gaseous TeI3⁻, singlet, anion of: tellurium triiodide / ωB97X-D3(BJ) / shortest centre–ligand Te–I bond distance: 2.661 Å / max. central atom-ligand distance d(Te-I): 2.891 Å / smallest angle subtended at tellurium by two bonded iodine atoms: 92 ° / widest I–Te–I angle: 177 °
amorphous oxide with a metal composition of In:Ga:Zn = 2:1:1, Zn atom (neighbours O at 1.91, 1.93 and 1.99 Å; H at 1.73 Å; nearest metal Zn at 2.94 Å; 1.73 Å from the defect) at an O vacancy holding one H (charge -1; as H on metal; the missing O was bonded to 3 In and 1 Zn; nearest metals Zn at 1.9 Å, In at 2.2 Å, In at 2.2 Å, In at 2.8 Å and Zn at 3.5 Å) / r2SCAN ΔSCF (remark: not checked against measurements; a learned potential made the glass; it may ionize in a larger cell; metals trap two of the electrons, and in HSE06 such forms are almost never as stable as charge +1; without the cell's charged background, about 0.2 eV higher per unit of positive charge) / zinc 2p core-level binding energy minus its mean value in the film without defects: 0.24 eV
Cr substitution at W paired with a neighbouring H adatom, free-standing 2D 2H-WSe<sub>2</sub> / r2SCAN+rVV10 (remark: the same atoms are lower as another defect; a lower bound, as the guest's own compounds aren't counted; not checked against measurements) / energy of formation of the uncharged defect in tungsten-rich conditions, with chromium referred to body-centred cubic Cr and hydrogen to gaseous H<sub>2</sub>: 1.57 eV / energy of formation of the uncharged defect in selenium-rich conditions, with chromium referred to body-centred cubic Cr and hydrogen to gaseous H<sub>2</sub>: -0.06 eV
a free-standing (001) film of 2 cation layers cut from tetragonal (P42/nmc) Hf0.5Zr0.5O2, indexed on a 3.6 × 3.6 × 5.2 Å cell, Hf and Zr in alternate planes, in-plane lattice relaxed, with areas as cut, bare, held to its symmetry / LDA on r2SCAN+rVV10 geometries (remark: not checked against measurements) / bulk energy difference ΔE, parent phase minus monoclinic (P21/c) phase: 84.5 meV per cation